First-principles data

DFT (LDA) run on ZrCuSn in P6₃mc, hexagonal finished: volume = 17.9 Å³/atom
DFT (LDA) run on Ir₂Au in I4/mmm, tetragonal finished: volume = 14.8 Å³/atom